[DFT (LDA)] TaNbO5 (Pmn21, no. 31), uniaxial strain ∥ [010]: -0.5%: d_max from Nb to its first coordination shell = 2.203 angstrom, mean strain normal to the load axis = 0.092 %
[DFT-r2SCAN] Ti2Nb3Mo3 (Pmm2, no. 25), (010) biaxial strain, ε = +2.4%: d_max from Nb to its first coordination shell = 3.455 angstrom, perpendicular strain ε⊥ along the (010) normal = -3.127 %
[DFT-r2SCAN] aluminum niobate (AlNbO4) (Pbcn, no. 60), (001) biaxial strain, ε = +2.4%: d_max from Nb to its first coordination shell = 2.143 angstrom, perpendicular strain ε⊥ along the (001) normal = -2.043 %
[DFT-PBEsol] Ta2Cr3NbC6 (Pmmm, no. 47): d_max from Nb to its first coordination shell = 2.169 angstrom
[DFT-PBE] Pb2BiNbO6 (Amm2, no. 38), uniaxial strain ∥ [001]: -2%: d_max from Nb to its first coordination shell = 1.926 angstrom, mean strain normal to the load axis = 0.356 %
[DFT-PBEsol] Ta2Nb2AsP3 (Cm, no. 8), (010) biaxial strain, ε = -2.4%: d_max from Nb to its first coordination shell = 2.549 angstrom, perpendicular strain ε⊥ along the (010) normal = 2.127 %
[DFT-PBE] TaNb2C3 (Immm, no. 71), (100) biaxial strain, ε = -2.4%: d_max from Nb to its first coordination shell = 2.242 angstrom, perpendicular strain ε⊥ along the (100) normal = 1.606 %
[DFT-PBEsol] monoclinic Nb6C5 (C2/m), +4.5% biaxial strain in the (010) plane: d_max from Nb to its first coordination shell = 2.381 angstrom, perpendicular strain ε⊥ along the (010) normal = -2.446 %